DFT results

Ca2ZnGa (space group Pmc21) by DFT-r2SCAN -> formation energy -0.39 eV per atom
CoRu2Pt2Al4 (space group I4/mmm) by DFT-r2SCAN -> formation energy -0.73 eV per atom
double perovskite Ba2MnMoO6 (space group Fm-3m) by r2SCAN+U -> formation energy -2.66 eV per atom
La4Bi2Te3 (space group P-3m1) by r2SCAN+D4 -> formation energy -1.51 eV per atom
Ni5MnO6 (space group P-3m1) by r2SCAN+U -> formation energy -1.35 eV per atom
Th3Pd20Ge6 (space group Fm-3m) by DFT-r2SCAN -> formation energy -0.69 eV per atom
BeAl2SiN4 (space group I-42m) by DFT-HSE06 -> formation energy -1.36 eV per atom
V6NiGe (space group Pm-3) by DFT-PBEsol -> formation energy -0.24 eV per atom